When Zn6SeTe5 (P3m1) (uniaxial [1-100] strain of -2%) is calculated with DFT-PBEsol, the mean electron mass is 0.11 m_e.
We ran DFT-PBEsol on Na4HgAs2 (R-3m) and found that its mean electron mass is 0.17 m_e.
We ran DFT-r2SCAN on Mg2ZnO3 (P3m1) ((0001) biaxial strain, ε = -1.6%) and found that its mean electron mass is 0.33 m_e.
We ran DFT-r2SCAN on ordered SrHf0.5Ti0.5O3 (P4/mmm) (uniaxial [100] strain of -1%) and found that its mean electron mass is 0.71 m_e.
When ordered Cd0.25Zn0.75O (Pm) (+3% biaxial strain parallel to (001), zero out-of-plane strain) is calculated with DFT-r2SCAN, the mean electron mass is 0.13 m_e.
We ran PBE+D3(BJ) on CaH2O2 (P-3m1) ((0001) biaxial strain, ε = -0.75%) and found that its mean electron mass is 0.48 m_e.
We ran DFT-PBEsol on Ti3Pt3Ge2Si (C222_1) and found that its mean electron mass is 0.54 m_e.
When Cu2GaBiSe4 (I-4) is calculated with DFT-PBEsol (remark: doubtful), the mean electron mass is 0.32 m_e.
We ran optB88-vdW on HfSn3O8 (P2) (at the lattice parameters of HfTi3O8) and found that its mean electron mass is 0.32 m_e.
We ran DFT-PBE on Cd2ZnSe3 (I-4m2) and found that its mean electron mass is 0.06 m_e.
When ScAlN2 (Cm) (-1.5% biaxial strain in the (010) plane) is calculated with DFT-PBEsol, the mean electron mass is 1.14 m_e.
When ordered Sn0.5Ge0.5O (Cmc2_1) is calculated with DFT (LDA), the mean electron mass is 0.33 m_e.